{"compound": "GaN (wurtzite), Zn content 37.5% and Mo content 12.5% of cation sites", "system": "stress-free, Ga24Zn18Mo6N48 SQS supercell, one configuration", "method": "r2SCAN+rVV10", "volume per cation site [Å³]": 23.68, "c/a ratio": 1.618, "mean internal parameter u": 0.3782, "net spin moment of the cell (from a start with parallel spins) [μB]": 1}